Calculated properties

With GW (G0W0 from r2SCAN), we obtain for CoCl2·2H2O in C2/m, monoclinic a theoretical E_gap of 4.39 eV.
With HSE06, we obtain for Os2AcK3O9 in P-3m1, trigonal a theoretical E_gap of 0.00 eV.